{"compound": "a single Ag adatom on bare ZrN(100)", "system": "unreacted with the surface", "method": "PBEsol", "remark": "the same calculation in r2SCAN+rVV10 missed its lab check", "binding energy against the free atom (positive if bound) [eV]": 1.94}
{"compound": "free pair of neutral oxygen and krypton atoms", "system": "lowest electronic state found, spin-unrestricted", "method": "scalar-relativistic r²SCAN", "remark": "spin-contaminated, so the true ground state's may differ", "net number of unpaired spins (0.25 Å apart)": 0.00, "net number of unpaired spins (0.4 Å apart)": 0.00}
{"compound": "cubic boron arsenide", "space_group": "#216", "system": "diffusion of interstitial N, path: the lowest for long-range travel, charge -1", "method": "r2SCAN", "remark": "not checked against measurements", "migration barrier [eV]": 1.43}
{"compound": "orthorhombic (Pca2_1) Hf₀.₅Zr₀.₅O₂(001) ferroelectric capacitor with W(110) electrodes at zero bias", "system": "8 cation planes thick, ordered alloy, bcc W strained to fit the film, abrupt single-domain model, polarization counted from cubic fluorite, with 1/2 O added for each outermost cation at its top interface, polarized toward the top interface", "method": "LDA on r²SCAN+rVV10 geometries", "remark": "the same calculation in HSE06 missed its lab check", "electron barrier (interface that the polarization points away from) [eV]": 1.24, "electron barrier (interface that the polarization points toward) [eV]": 1.13, "hole barrier (interface that the polarization points away from) [eV]": 2.75, "hole barrier (interface that the polarization points toward) [eV]": 2.87}
{"compound": "gaseous GaMe(OtBu)", "system": "name: (tert-butoxo)(methyl)gallium", "method": "B2GP-PLYP-D3(BJ)//ωB97X-D3(BJ)", "remark": "not checked against measurements", "vertical ionization energy [eV]": 7.23, "adiabatic ionization energy [eV]": 6.22, "vertical electron affinity [eV]": 0.94, "adiabatic electron affinity [eV]": 1.37, "anion vertical detachment energy [eV]": 1.64}
{"compound": "glassy AlN", "system": "one Ar atom", "method": "r²SCAN on r²SCAN+rVV10 geometries", "remark": "not checked against measurements; a learned potential made the glass; in some cells a lower path may be missing, or one of the path's saddles is unconfirmed, so the barrier may be too low", "barrier to permeation (highest point of the easiest path through the glass, relative to the free gas, median over 5 cells) [eV]": 7.60}
{"compound": "O vacancy near the Al₂O₃/cation-terminated In₀.₅Ga₀.₅As(001) interface", "system": "0.8 Å into the amorphous Al2O3 from interface 2, the lower cation-terminated (001) face of In0.5Ga0.5As against Al2O3, at a site bonded to 1 Al + 1 Ga + 1 In", "method": "r2SCAN", "remark": "one site in one model; shallow levels aren't counted; includes a wider rearrangement of the stack", "stable charge across the gap of In0.5Ga0.5As [e]": 0.00}
{"compound": "splitting of surface-bound SiIN(C(CH₃)(NCH₃))(CH₃) into surface-bound SiN(C(CH₃)(NCH₃))(CH₃) and one I adatom on the IrSi(011) slab terminated by silicon (bulk cell edges b < a < c)", "method": "RPBE//rev-vdW-DF2", "remark": "not checked against measurements", "reaction energy (each species adsorbed separately) [eV]": -0.42}
{"compound": "perovskite BaTiO3 with 2 Nb for Ti and 1 Ba vacancy in 8 formula units", "system": "lowest arrangement found, stress-free, space group Cm, pseudocubic axes a ≤ b ≤ c", "method": "PBEsol on r²SCAN+rVV10 geometries", "remark": "not checked against measurements", "mean Born effective charge of Ba along a [e]": 2.76, "mean Born effective charge of Ba along b [e]": 2.76, "mean Born effective charge of Ba along c [e]": 2.78, "mean Born effective charge of Nb along a [e]": 7.63, "mean Born effective charge of Nb along b [e]": 7.63, "mean Born effective charge of Nb along c [e]": 7.90}
{"compound": "clean TiN(100)", "system": "bis(cyclopentadienyl)dihydridomolybdenum adsorbed, 1.16 nm² cell", "method": "r²SCAN+rVV10", "remark": "crowded by its periodic images; the adsorbed molecule has a nearly broken bond", "shortest distance from the molecule's Mo to the surface's N [Å]": 2.15, "shortest distance from the molecule's C to the surface's Ti [Å]": 2.34, "shortest distance from the molecule's H to the surface's Ti [Å]": 1.98, "elongation of the molecule's most stretched Mo-C bond on adsorption [%]": 103, "net Bader charge of the adsorbed molecule [e]": -0.88}
{"compound": "interstitial Tl in organosilicate glass (SiCOH) with a CH3/Si ratio of 2/3", "system": "mean over cells' lowest sites", "method": "r²SCAN+rVV10 on r²SCAN geometries", "remark": "not checked against measurements; the glass is a bond-switching model", "transition level above valence band (+1/0) [eV]": 4.72}
{"compound": "Cu in place of one Ni atom in the top plane of the ferromagnetic Ni(111) surface", "method": "BEEF-vdW on rescaled rev-vdW-DF2 geometries", "remark": "the same calculation in rev-vdW-DF2 missed its lab check on pure metals", "substitution energy (Cu taken from solid Cu, Ni returned to ferromagnetic solid Ni) [eV]": -0.09, "segregation energy (from the like site 4.0 Å deep, negative if this site is favored) [eV]": -0.27}
{"compound": "gas-phase reaction HfCl3 → HfCl2 + Cl", "method": "a collision-limit estimate on r²SCAN-D4//PBE0-D3(BJ) with Lindemann falloff", "remark": "not checked against measurements", "log10 of an upper bound on the rate constant in s⁻¹ (300 °C, in 100 Pa of N2)": -33.3}
{"compound": "elementary step Al(Me-amd)(C₂H₅)* → Al(C₂H₅)* + Me-amd* on the Al/Co-terminated CoAl (110) facet", "system": "Me-amd: N,N'-dimethylacetamidinate", "method": "harmonic transition-state theory on optB88-vdW//rev-vdW-DF2", "remark": "the same calculation in rev-vdW-DF2 missed its lab check on barriers", "log10 of the forward rate constant in s⁻¹ (200 °C)": 9.3, "log10 of the forward rate constant in s⁻¹ (300 °C)": 9.7, "log10 of the forward rate constant in s⁻¹ (400 °C)": 10.0, "log10 of the backward rate constant in s⁻¹ (300 °C, per site at unit coverages)": 9.4}
{"compound": "gas-phase reaction SnMe2F2 → SnMe2F + F", "method": "a collision-limit estimate on ωB97M(2)//PBE0-D3(BJ)", "remark": "not checked against measurements", "log10 of an upper bound on the high-pressure rate constant in s⁻¹ (200 °C)": -38.7, "log10 of an upper bound on the high-pressure rate constant in s⁻¹ (300 °C)": -28.9, "log10 of an upper bound on the high-pressure rate constant in s⁻¹ (400 °C)": -22.0}
{"compound": "oxygen vacancy near the a-HfO₂/a-In₂O₃ interface", "system": "0.0 Å into the amorphous HfO2 from interface 1, total charge +2, reaction: H in the O vacancy + H on a nearby anion → the vacancy + H2", "method": "HISS + transition-state theory with a kT/h prefactor", "remark": "one path at one site in one model; the start differs between HSE06 and r2SCAN; not checked against measurements", "log10 of the zero-point-corrected forward rate per second (at 125 °C)": -1.7, "log10 of the zero-point-corrected forward rate per second (at 400 °C)": 4.5}
{"compound": "CH₃ on Co/Si-terminated CoSi(100)", "method": "rev-vdW-DF2", "shortest bond from adsorbate C to surface Si [Å]": 1.93, "shortest bond from adsorbate C to surface Co [Å]": 2.35, "shortest bond from adsorbate H to surface Co [Å]": 1.84, "longest C-H bond length within the adsorbate [Å]": 1.15}
{"compound": "glassy ZrO₂", "system": "reaction Zr-O + NH3 → Zr-NH2 + H-O of one molecule with one Zr-O bond, at one 2.05 Å bond picked as typical, with the attacked Zr bonded to 7 O, and the leaving O to 3 Zr at angles of 98° and 140° to the bond", "method": "PBE0-D3(BJ) on r²SCAN+rVV10 geometries", "remark": "barely checked against measurements; a learned potential made the glass; other bonds change too; probably about 0.2 eV too low, to judge by coupled cluster on molecules; the search is unsure in glasses with a metal; includes the molecule's move from another atom, where it may react more easily; the attacked bond doesn't fully break", "activation barrier (from the molecule's lowest state beside the bond) [eV]": 1.46}
{"compound": "transition state for gas-phase addition of NH₃ to MoO₂Br₂ to form Mo(NH₂O)(OH)Br₂", "system": "triplet path, step 1 of 2", "method": "ωB97X-D3(BJ)", "magnitude of the imaginary frequency [cm-1]": 1045, "Mo-N distance (additional bond between the two reactants) [Å]": 3.07, "Mo-N Mayer bond order (additional bond between the two reactants)": 0.12, "O-N distance (additional bond between the two reactants) [Å]": 1.66, "O-N Mayer bond order (additional bond between the two reactants)": 0.64, "total Hirshfeld charge on the first reactant's atoms [e]": -0.50}
{"compound": "ferroelectric Pca2_1 Hf₀.₅Zr₀.₅O₂(001) film sandwiched between V-terminated VN(111) electrodes under short-circuit conditions", "system": "8 cation planes thick, ordered alloy, rock-salt VN strained to fit the film, abrupt single-domain model, polarization counted from cubic fluorite", "method": "PBEsol with a finer k-mesh on r²SCAN+rVV10 geometries", "remark": "the same calculation in HSE06 missed its lab check", "electron barrier (interface that the polarization points away from) [eV]": 1.05, "electron barrier (interface that the polarization points toward) [eV]": 1.35, "hole barrier (interface that the polarization points away from) [eV]": 3.00, "hole barrier (interface that the polarization points toward) [eV]": 2.70}
{"compound": "the aqueous cleavage of the Si-C bond of Si(OH)F2-CH3 (a cluster model of a low-k organosilicate) by water", "system": "3 further explicit waters, in pure water, an alternative to the lowest path found, associative path", "method": "DLPNO-CCSD(T)/CBS//B3LYP-D4 plus ωB97M-V/SMD solvation", "remark": "this method missed its lab check", "Gibbs energy barrier at 25 °C (largest rise from the reactants or any minimum reached first) [kJ/mol]": 178.5}
{"compound": "η-AuSn₄", "space_group": "#68", "system": "r2SCAN structure, axes c < a < b", "method": "r²SCAN + SOC + Boltzmann transport with a constant relaxation time", "remark": "the same calculation in r2SCAN missed its lab check on Hall coefficients for a constant mean free path", "ordinary weak-field Hall coefficient at 295 K (negative if electron-like) (field along a) [×10⁻¹⁰ m³/C]": 2.19, "ordinary weak-field Hall coefficient at 295 K (negative if electron-like) (field along b) [×10⁻¹⁰ m³/C]": -3.31, "ordinary weak-field Hall coefficient at 295 K (negative if electron-like) (field along c) [×10⁻¹⁰ m³/C]": -0.691, "ordinary weak-field Hall coefficient at 295 K (negative if electron-like) (averaged over directions) [×10⁻¹⁰ m³/C]": -0.606}
{"compound": "CH₃C(C)CC(CH)CH₃ adsorbate on Ru(101̄1)", "method": "RPBE//rev-vdW-DF2", "remark": "the same calculation in rev-vdW-DF2 missed its lab check", "formation energy (against CH4(g) and H2(g)) [eV]": 7.23}
{"compound": "reaction CF₂BrI(g) + e⁻ → CFBrI⁺(g) + F(g) + 2e⁻", "method": "PBE0-D3(BJ)//ωB97X-D3(BJ)", "thermochemical threshold energy at 0 K [eV]": 12.49}
{"compound": "cyclo[CH(SiH₂)CHCHCHCH](ads) → C5H5(ads) + SiH₂(ads) over Si-terminated CoSi₂ (111)", "method": "r²SCAN+rVV10//rev-vdW-DF2", "remark": "not checked against measurements", "reaction energy (each species adsorbed separately) [eV]": -0.23}
{"compound": "H-terminated Si(100)-(2×1), one H per surface dimer atom", "system": "reaction Si-H* + HfI4 → Si-I* + HfHI3, 1.18 nm² cell, gas at 10 Pa", "method": "transition-state theory on optB88-vdW//r²SCAN+rVV10", "remark": "r2SCAN+rVV10 missed its lab check on sticking probabilities", "Arrhenius activation energy of the reaction from the adsorbed state (250 °C) [eV]": 0.99, "log10 of the rate constant of the reaction from the adsorbed state in s⁻¹ (250 °C)": 2.5, "log10 of the reverse rate constant in s⁻¹ (250 °C)": 8.5, "log10 of the reaction probability per collision (250 °C)": -9.9}
{"compound": "W at the Rh(111)/3C-SiC(111) coincidence interface with Si-terminated SiC", "system": "one solute atom per 0.75 nm², matched at 4:3 surface cells, rotated by 30°, SiC strained by 0.7% and 0.7%", "method": "RPBE", "remark": "the same calculation in r2SCAN missed its lab check; an idealized interface, with no sites tried inside the SiC; the conductor would break within itself first", "Rice-Wang change in the work of separation per solute atom (negative if embrittling) (solute on the Rh fracture surface) [eV]": -0.28}
{"compound": "titanium trialuminide", "space_group": "#139", "system": "random distribution of Al on the Ti sublattice, D022 structure, 6.2 per 100 lattice sites, or 25% of the Ti sites", "method": "PBEsol", "root-mean-square displacement of the atoms from their lattice sites [Å]": 0.07, "largest principal strain against the perfect crystal at equal volume (in any cell, uncertain by up to 2 points) [%]": 2.7}
{"compound": "clean (0001) face of Al₂O₃ in the alpha phase", "system": "surface Al atom (bonded to 3 O, and to O of the adsorbate; 0.3 Å above the adsorbate-free surface's top heavy atom) beside intact adsorbed SiMe3(OMe), coverage 0.73 per nm²", "method": "PBEsol ΔSCF on r²SCAN+rVV10 geometries", "remark": "its lab check passed, but had no case like this; its calibration, in a metal, may not carry over; at best metastable, as a reacted form is lower", "core-level Al 2p3/2 binding energy (from the vacuum level of the adsorbate-free surface, calibrated to one measured line) [eV]": 78.34}
{"compound": "cerium-doped Hf₀.₂₅Zr₀.₇₅O₂, monoclinic P21/c polymorph, 6.25% cation-site doping", "system": "stress-free, one quasi-random Zr23Hf7Ce2O64 cell", "method": "PBEsol", "mean static permittivity (at fixed strain)": 20.9, "lowest principal static permittivity (at fixed strain)": 17.4, "middle principal static permittivity (at fixed strain)": 21.6, "highest principal static permittivity (at fixed strain)": 23.7}
{"compound": "tungsten", "space_group": "#229", "system": "diffusion of interstitial O, under 1 bar of O2, as if the solution stayed dilute and no compound formed", "method": "r²SCAN + harmonic transition-state theory", "remark": "this method missed its lab check on diffusivities", "log10 of the permeability in atoms/(m s) (100 °C)": 3.4, "log10 of the permeability in atoms/(m s) (400 °C)": 9.8, "log10 of the permeability in atoms/(m s) (800 °C)": 12.8}
{"compound": "rocksalt magnesium oxide", "system": "Hf_Mg defect, in its lowest form at each charge", "method": "HSE06", "remark": "the supercell may bias an open shell's anisotropy; not checked against measurements", "slope of the formation energy with tensile biaxial strain in the (001) plane (charge 0, minimum over orientations) [meV/%]": -152, "slope of the formation energy with tensile biaxial strain in the (001) plane (charge 0, maximum over orientations) [meV/%]": -111, "slope of the formation energy with tensile strain under uniaxial stress along [110] (charge 0, minimum over orientations) [meV/%]": -104, "slope of the formation energy with tensile strain under uniaxial stress along [110] (charge 0, maximum over orientations) [meV/%]": -41}